[DFT-r2SCAN] self-trapped holes (peroxide, charge state +2) in amorphous Ga-Zn-O (Ga:Zn = 2:1), on atoms at most a few Å from an O site at the VB maximum, starting Zn–O bond distances 1.86/1.87/1.90 Å (remark: a learned potential made the glass; not checked against measurements, and a related check on crystals missed; a single hole may be bound too weakly; one site in one model; the holes would rather be in the valence band): effective electron correlation energy (U) = 0.48 eV
[transition-state theory on r2SCAN+rVV10] a-SiO₂ with a surface OH coverage of 4.1 per nm², (cyclopentadienyl)trimethoxohafnium adsorbed on a full inhibitor layer of (dimethylamino)trimethylsilane (bound by SiMe3(NMe2) + H* → SiC3H9* + C2H7N; 2.8 per nm²), less one molecule per cell,, surface cell area 1.45 nm², p = 10 Pa (remark: not checked against measurements; one patch of a glass that a learned potential made; the slab has a lower form; with estimated vibrations): lg θeq for molecular adsorption at 250 °C, with no reactions considered = -8.1